Calculated properties

* C10H10Na2O8S2 in P21/c, Cl on O's site, site 4e at 0.09 0.08 0.8, in equilibrium with the phases into which the crystal would decompose: r2SCAN+rVV10 with HSE06 band edges (remark: further charges may be stable) E$_{form}$ (E$_{F}$ at midgap) 2.13 eV